DFT results

When RbNaCa2Cl6 (R3) is calculated with r2SCAN+rVV10 shifted to the HSE06 gap, the refractive index for 589 nm light polarised normal to the c axis is 1.65 and the index of refraction for c-polarized light (589 nm) is 1.64. We ran r2SCAN meta-GGA on tetragonal ordered Mg₀.₅Zn₀.₅SiAs₂ (I-4) and found that its conduction-band effective mass is 0.37 m0.